DFT results

crystal & space group & case & functional & work function [eV] \\
\hline
La4In & I4/m & (100) surface & r2SCAN+rVV10 & 2.68 \\
NbSiAs (010) & Cmcm, orthorhombic & - & GGA-PBE & 4.96 \\
Ba4Ta3O8N2 & I4/mmm & (001) surface & r2SCAN meta-GGA & 1.88 \\
BaMg2Ge2 & I4/mmm & (112) surface & r2SCAN meta-GGA & 3.63 \\
Cs2NiCuAs2 & Pmc21 & (010) surface, another cut & r2SCAN meta-GGA & 2.27 \\
ScPtSn (10-10) & P-62m, hexagonal & - & r2SCAN meta-GGA & 4.21 \\
Mg$_4$Cu$_3$Sb$_4$ (100) & P-43m, cubic & - & r2SCAN meta-GGA & 4.25 \\
Hf2N & P-3m1 & (0001) surface & r2SCAN meta-GGA & 4.72 \\
rock-salt SnAs (210) & Fm-3m, cubic & - & GGA-PBE & 4.38 \\
Y$_2$RuPd (110) & Fm-3m, cubic & - & GGA-PBE & 3.54 \\
half-Heusler MgPdSb (110) & F-43m, cubic & - & r2SCAN meta-GGA & 4.45 \\
Ce2MoN3 & Immm & (101) surface & r2SCAN+rVV10 & 2.54 \\
La2C2Te & Cmcm & (011) surface & r2SCAN+rVV10 & 2.09 \\
HfOs & Pm-3m & (100) surface & GGA-PBE & 3.50 \\
PtBe (310) & Pm-3m, cubic & - & r2SCAN meta-GGA & 4.71 \\
TlSn$_2$As$_2$ (0001) & R-3m, rhombohedral & another cut & r2SCAN+rVV10 & 4.71 \\
Ba$_2$Pt$_2$SiP (001) & P2$_1$, monoclinic & - & r2SCAN meta-GGA & 2.94 \\
SrNiGe & Pnma & (100) surface, no spin & r2SCAN meta-GGA & 3.03 \\
La$_3$Mg$_3$Ni$_2$Au (001) & Pnma, orthorhombic & no spin & r2SCAN meta-GGA & 2.70 \\
AuInGa (110) & F-43m, cubic & - & r2SCAN+rVV10 & 4.50 \\
Th2BiSb3 & P-4m2 & (001) surface & r2SCAN+rVV10 & 4.90 \\
LaRh3B2 & C2/m & (20-1) surface & r2SCAN meta-GGA & 3.67 \\
Cs$_2$Pd$_3$Hg$_4$Tl (0001) & R-3m, rhombohedral & - & r2SCAN meta-GGA & 1.19 \\
CsCl-type LiPd & Pm-3m & (310) surface & r2SCAN+rVV10 & 3.67 \\
VRh (021) & Cmmm, orthorhombic & - & r2SCAN+rVV10 & 4.78 \\
LiTiO$_2$ (100) & I4$_1$/amd, tetragonal & - & GGA-PBE & 2.20 \\
ScRu$_2$Sb (110) & Fm-3m, cubic & - & r2SCAN+rVV10 & 4.11 \\
ThTe & Pm-3m & (210) surface & r2SCAN meta-GGA & 3.35 \\
MoB$_2$P$_4$ (10-10) & P6$_3$/mmc, hexagonal & - & r2SCAN meta-GGA & 4.68 \\
HfPoSe (001) & Pnma, orthorhombic & - & r2SCAN meta-GGA & 4.61 \\
ZrVSi (001) & I4/mmm, tetragonal & - & r2SCAN meta-GGA & 3.02 \\
CsCl-type ZrOs (100) & - & - & GGA-PBE & 3.55 \\